DFT results

r2SCAN+rVV10 gives Ta/Zr-doped HfO2 glass (19 cation % Ta and 5 cation % Zr) (remark: a learned potential made the glass) a density ρ of 9.092 g cm⁻³, a Young modulus of 139 GPa, an average cation coordination of 6.39, a mean bond length of 2.087 Å and a formation energy per atom of -3.58 eV atom⁻¹.
hybrid DFT (HSE06) predicts that silicon-antimony-tellurium glass (13 at.% Si, 11 at.% Sb and 76 at.% Te) (remark: a learned potential made the glass) has a computed gap without tail states of 1.41 eV.
DFT (r2SCAN) predicts that amorphous Ni72Si23Co5 (remark: a learned potential made the glass) has a density ρ of 7.931 g cm⁻³, an average atomic coordination of 12.1, a mean bond length of 2.471 Å and a formation energy per atom of -0.258 eV atom⁻¹.
r2SCAN+rVV10 predicts that amorphous Si77Zr18B5 oxynitride with 26% N (remark: a learned potential made the glass) has a density ρ of 3.015 g cm⁻³, a Young modulus of 104 GPa, an average cation coordination of 4.20, a mean bond length of 1.750 Å and a formation energy per atom of -2.48 eV atom⁻¹.
r2SCAN+rVV10 predicts that In-Si-Sn-Zn-O glass (cation ratio In:Si:Sn:Zn = 52:26:12:10) (remark: a learned potential made the glass) has a density ρ of 5.563 g cm⁻³, a Young modulus of 99.9 GPa, an average cation coordination of 5.10, a mean bond length of 2.024 Å and a formation energy per atom of -2.10 eV atom⁻¹.
r2SCAN+rVV10 predicts that Zn-Sn-Si-Ga-O glass (cation ratio Zn:Sn:Si:Ga = 46:23:17:14) (remark: a learned potential made the glass) has a density ρ of 5.153 g cm⁻³, a Young modulus of 102 GPa, an average cation coordination of 4.58, a mean bond length of 1.939 Å and a formation energy per atom of -1.96 eV atom⁻¹.
r2SCAN with HSE06's shift gives silver-germanium-tellurium-sulfur glass (15 at.% Ag, 9 at.% Ge, 56 at.% Te and 20 at.% S) (remark: a learned potential made the glass; this method failed a lab check: Tauc gap, between like materials) a computed band gap energy by the Tauc method of 0.305 eV.
r2SCAN with HSE06's shift gives germanium-antimony-tellurium-selenium glass (44 at.% Ge, 14 at.% Sb, 24 at.% Te and 18 at.% Se) (remark: a learned potential made the glass; this method failed a lab check: Tauc gap, between like materials) a computed band gap energy by the Tauc method of 0.380 eV.
r2SCAN+rVV10 gives B-Ca-O glass (cation ratio B:Ca = 67:33) (remark: a learned potential made the glass) a density ρ of 2.601 g cm⁻³, a Young modulus of 68.7 GPa, an average cation coordination of 4.45, a mean bond length of 1.922 Å and a formation energy per atom of -2.86 eV atom⁻¹.
r2SCAN+rVV10 gives germanium-arsenic-tellurium-selenium glass (21 at.% Ge, 13 at.% As, 45 at.% Te and 21 at.% Se) (remark: a learned potential made the glass) a density ρ of 5.041 g cm⁻³, a Young modulus of 19.5 GPa, an average atomic coordination of 2.57, a mean bond length of 2.571 Å and a formation energy per atom of -0.00294 eV atom⁻¹.
a learned potential gives Ge2SiTe7 glass a density ρ of 4.985 g cm⁻³, a number density of atoms of 28.15 atoms/nm³ and an average coordination number Z of 2.67.
r2SCAN with HSE06's shift gives Ge3Se4S3 glass (remark: a learned potential made the glass; this method failed a lab check: Tauc gap, between like materials) a computed band gap energy by the Tauc method of 1.65 eV.
DFT (r2SCAN) gives Hf31.6Sr4.3O57N7 glass (remark: a learned potential made the glass) a static dielectric constant ε0 of 17.9.
DFT (r2SCAN) predicts that germanium-arsenic-selenium glass (20 at.% Ge, 46 at.% As and 34 at.% Se) (remark: a learned potential made the glass) has a static dielectric constant ε0 of 13.0.
DFT (r2SCAN) gives arsenic-tellurium-selenium glass (31 at.% As, 10 at.% Te and 59 at.% Se) (remark: a learned potential made the glass) a static dielectric constant ε0 of 12.3.
r2SCAN+rVV10 gives Si0.582N0.418:H glass (21 at.% H, 2.543 g/cm3) (remark: a learned potential made the glass) a Young modulus of 151 GPa, a mean bond length of 1.893 Å, a formation energy per atom of -0.525 eV atom⁻¹ and a scalar pressure of 1.9 GPa.
DFT (r2SCAN) predicts that germanium-silicon-tellurium-selenium glass (40 at.% Ge, 13 at.% Si, 36 at.% Te and 11 at.% Se) (remark: a learned potential made the glass) has a static dielectric constant ε0 of 20.2.
r2SCAN with HSE06's shift predicts that (Ge0.1Te0.9)O2 glass (remark: a learned potential made the glass) has a computed band gap energy by the Tauc method of 3.50 eV and an optical constant n at 633 nm of 2.173.
r2SCAN with HSE06's shift gives Al-doped TeO2 glass (21 cation % Al) (remark: a learned potential made the glass) a computed band gap energy by the Tauc method of 3.59 eV and an optical constant n at 633 nm of 2.087.
r2SCAN with HSE06's shift gives amorphous In60Mg22Zn11Sn7 oxide (remark: a learned potential made the glass) an optical constant n at 633 nm of 2.052.
r2SCAN with HSE06's shift predicts that IZO glass (Zn:In = 70:30) (remark: a learned potential made the glass) has an optical constant n at 633 nm of 2.150.
r2SCAN with HSE06's shift predicts that Si33Al6.3O31.6N29.2 glass (remark: a learned potential made the glass) has a computed band gap energy by the Tauc method of 5.29 eV and an optical constant n at 633 nm of 1.793.
r2SCAN with HSE06's shift gives Hf-Al-O glass (cation ratio Hf:Al = 70:30) (remark: a learned potential made the glass) a computed band gap energy by the Tauc method of 5.57 eV and an optical constant n at 633 nm of 2.006.
DFT (r2SCAN) gives (Ti0.91Hf0.09)O2 glass (remark: a learned potential made the glass) a static dielectric constant ε0 of 28.2.